formula & case & theory & remark & ⁴⁵Sc HFC principal component A$_{ii}$ (smallest by absolute value) [MHz] & middle-magnitude principal ⁴⁵Sc HFCC [MHz] & largest-magnitude principal value of the ⁴⁵Sc hyperfine tensor [MHz] & core-polarization contribution to the ⁴⁵Sc isotropic hyperfine coupling constant [MHz] \\
\hline
hexagonal GaN & scandium-for-gallium substitution adjacent to a missing gallium atom, charge -2, spin 1/2, about C1 symmetry, nucleus: Sc with 4 N at 1.94 to 2.17 Å, part of the defect, 4.59 Å from the atom with the most spin & HSE06 hybrid DFT & transition-metal guests' couplings missed their lab check & 0.14 & -0.26 & -0.88 & -0.06 \\
wurtzite AlN & scandium-for-aluminum substitution adjacent to a missing nitrogen atom, charge -2, spin 1/2, about C1 symmetry, nucleus: Sc with 3 N at 2.13 to 2.18 Å, part of the defect and with the most spin & HSE06 hybrid DFT & transition-metal guests' couplings missed their lab check; the orbital term is left out, and may be large & -14.9 & 17.0 & 89.4 & -40.9 \\
cassiterite (SnO$_{2}$) & scandium-for-tin substitution, charge +1, spin 1, about C2v symmetry, nucleus: Sc with 6 O at 2.01 to 2.27 Å, part of the defect, 2.27 Å from the atom with the most spin & HSE06 hybrid DFT & transition-metal guests' couplings missed their lab check & -10.3 & -10.7 & -11.2 & 1.20 \\